Calculated properties

CdHgZn3S5 (R3m, no. 160)
functional: DFT-r2SCAN
remark: without LO-TO splitting
highest optical phonon frequency at Γ: 341 cm⁻¹

ThCdNAs (R-3m, no. 166)
functional: revPBE0+SOC
remark: without LO-TO splitting
highest optical phonon frequency at Γ: 550 cm⁻¹

Mg4ZnCd3Ga4 (P-43m, no. 215)
functional: DFT-PBEsol
remark: without LO-TO splitting
highest optical phonon frequency at Γ: 240 cm⁻¹

FrGaO2 (I-42d, no. 122), -1.2% equibiaxial strain in (001)
functional: r²SCAN+D3(BJ)-ATM
remark: without LO-TO splitting
highest optical phonon frequency at Γ: 838 cm⁻¹